First-principles data

Within r2SCAN, LiTi2O4 spinel is found to have a bulk modulus of 140 GPa. Lu2CoMnO6 (P21/c) was studied in r2SCAN+U, where its bulk modulus equals 196 GPa.